DFT results

Q: What does r2SCAN, without spin-orbit coupling, over all directions give for Na3Li2SbO5 (C2/m)?
A: The electron band mass is 0.44 mₑ.

Q: What does PBEsol, for the best-conducting or the mean polarisation give for LiMg₄Cu₄Ge₄ (lithium magnesium copper germanide) (No. 215) (wavelength: 633, thickness: 10)?
A: The lowest plasmon energy (best-conducting or mean polarization) is 1.79 eV.

Task: estimate the r2SCAN+DMFT at 600 K with U = 5.2 eV, J = 0.65 eV and a fixed double counting result for LaCoGe (P-62m) (u: 5.2, j: 0.65, double counting: fixed, bands: r2scan, kelvin: 600) (remark: with mostly assumed scattering).
Answer: electronic contribution to the thermal conductivity of the paramagnetic phase at 600 K (DMFT) 9.8 W/(m·K)

Task: estimate the r2SCANh result for Bi₂Ti₂O₇ (bismuth titanium oxide) (No. 4).
Answer: high-frequency relative permittivity 5.77, lowest Γ-point optical vibrational wavenumber 39 1/cm and wavenumber of the highest vibrational mode at the Brillouin zone center with TO–LO splitting 863 1/cm

Task: estimate the r2SCAN+U result for BaCu₂O₄ (barium copper oxide) (No. 69) (temperature: 300).
Answer: phonon thermal conductivity κph in the direction where it is highest, from the Boltzmann equation with r2SCAN+U at 300 K 31.17 W/(m·K), average lattice thermal conductivity of the isotopically pure crystal at 300 K (BTE, r2SCAN+U) 14.05 W/(m·K), four-phonon scattering fraction for heat-carrying modes at 300 K from the Boltzmann transport equation with r2SCAN+U 10.3 %, mean free path at which the normalized cumulative κph reaches 0.5 at 300 K in r²SCAN+U BTE calculations 18.5 nm, κL along a at 300 K (BTE, r2SCAN+U) 6.14 W/(m·K) and lattice thermal conductivity along the b axis at 300 K (BTE, r2SCAN+U) 4.23 W/(m·K)

Task: estimate the r2SCAN+rVV10 result for PdV₂S₆ (palladium vanadium sulfide) (No. 12).
Answer: V/N 18 A^3/atom

Task: estimate the r²SCAN result for IrPO₄ (No. 74).
Answer: ΔEf -1.6 eV/atom

Q: What does r2SCAN+U give for Ni₃Pt₃Rh₄Ir₂O₁₈ (No. 55)?
A: The total magnetic moment per atom is 0.1 μB per atom.

Q: What does r²SCAN give for Zn₃TeS₂ (No. 36)?
A: The high-frequency dielectric constant ε∞ (r2SCAN) is 6.27.

Task: estimate the r²SCAN result for YMg3Hf12C4N12 (R-3m).
Answer: minimum ħω_p over polarizations 4.90 eV, intermediate-to-maximum principal plasma frequency ratio 1, solar-weighted absorptance of a planar surface 51 %, luminous transmittance in daylight (200 nm film) 6 %, plasmonic quality factor −ε1/ε2 at 555 nm 0.00 and reflectivity R(λ = 555 nm) 9 %

Q: What does HSE06 give for Y₂(CN₂)₃ (No. 12)?
A: The V/N is 13 A^3/atom.

Q: What does r2SCAN+rVV10 give for delafossite YCuO₂ (No. 166)?
A: The mass density is 5.04 g/cm^3, the decomposition energy ΔEd (compound minus competing phases) is 39 meV atom⁻¹ and the energy of cohesion is 6.16 eV/atom.

Q: What does r²SCAN give for Sr₈TiSb (strontium titanium antimonide) (No. 129) (wavelength: 555, thickness: 10)?
A: The color coordinate a* is -5, the CIELAB b* is 18, the CIELAB chroma C*ab is 19, the solar-weighted absorptance of a planar surface is 41 %, the luminous transmittance in daylight (10 nm film) is 60 % and the hyperbolic window width ΔE is 0.00 eV.

Q: What does Boltzmann equation in PET-MAD, on a structure that the potential relaxed and DFT didn't give for Rb2HgZn2GeTe6 (C2/c) (temperature: 300)?
A: The mean lattice thermal conductivity κL at 300 K (BTE, machine learning potential) is 0.31 W/(m·K), the largest eigenvalue of the κl tensor at 300 K (MLIP + BTE) is 0.40 W/(m·K), the lattice thermal conductivity along the least conductive direction at 300 K (BTE, machine-learned potential) is 0.21 W/(m·K), the κL anisotropy (max/min) at 300 K from the phonon BTE with an ML potential is 1.89, the average isotopically pure lattice thermal conductivity at 300 K (BTE, machine-learning potential) is 0.31 W/(m·K) and the MLIP-BTE average phonon linewidth normalized by frequency at 300 K is 4.58 %.

Task: estimate the r2SCAN+rVV10 result for BiSb₂As (No. 160).
Answer: total magnetic moment per atom 0.0 μB per atom

Task: estimate the HSE06+D3 result for AuSiAs (No. 160).
Answer: total magnetic moment per atom 0.0 μB per atom